Calculated properties

OFR2 predicts that Nb_Zr in rocksalt zirconium carbide (substitution level 1/16) (remark: doubtful: it includes the strain energy of another functional's geometry) has a substitution energy of 0.54 eV.

r²SCAN predicts that Pb_Au in AuSrP in P63/mmc, No. 194 (substitution level 1/8) has a substitution energy of 2.28 eV.

r²SCAN+rVV10 gives Mg_Co in olivine-type cobalt(III) phosphate (substitution level 1/8) (remark: not the ground state) a substitution energy of -3.08 eV.

r²SCAN+rVV10 predicts that Se_Te (site 1 of 3) in Sn5Te6 in C2/m, No. 12 (substitution level 1/18) (remark: doubtful: it includes the strain energy of another functional's geometry) has a substitution energy of -0.25 eV.

GGA-PBEsol predicts that Na substituting for Sr in SrRuIr2Ga4 in R-3m (1 in 4) has a substitution energy of 1.61 eV.

BEEF-vdW predicts that Cd_In (site 2 of 3) in In4AgPd3Ba2 in C222, No. 21 (substitution level 1/12) has a substitution energy of 0.17 eV.

MS1 gives F substituting for O (next to 1 Nb and 2 Ru) in RuNbO4 in P-421m (1 in 16) (remark: doubtful: it includes the strain energy of another functional's geometry) a substitution energy of -0.07 eV.

HSE gives Sn_Al in AlCoY2 in P4/mmm, No. 123 (substitution level 1/8) a substitution energy of -0.76 eV.

HSE predicts that Y_Sr (6-fold site) in Ga2Sr3As4 in C2/c, No. 15 (substitution level 1/12) (remark: doubtful: it includes the strain energy of another functional's geometry) has a substitution energy of 0.46 eV.

PET-OMAD-S (machine-learned potential) gives Si_As in AlGa3P2As2 in Amm2, No. 38 (substitution level 1/8) a substitution energy of 1.40 eV.

TM gives C_N in AgIrBa2N in P4/mmm, No. 123 (substitution level 1/6) a substitution energy of 1.48 eV.

OFR2 predicts that C_N (site 2 of 4) in Al2Ga3InN6 in Pmm2, No. 25 (substitution level 1/12) has a substitution energy of 3.75 eV.

HSE predicts that Pt_B in magnesium boron nitride in P63/mmc, No. 194 (substitution level 1/6) (remark: doubtful: it includes the strain energy of another functional's geometry) has a substitution energy of 5.03 eV.

PET-OMat-S (machine-learned potential) predicts that Sb substituting for S (site 2 of 3) in Mo3VS6Se2 in P-6m2 (1 in 18) (remark: doubtful: it includes the strain energy of another functional's geometry) has a substitution energy of 1.81 eV.

GGA-PBEsol gives S_Se in a sheet of titanium diselenide (substitution level 1/24) a substitution energy of -0.37 eV.

r²SCAN gives Pd_Pt (site 1 of 2) in Al16Pt7Ti6 in Fm-3m, No. 225 (substitution level 1/7) a substitution energy of 0.87 eV.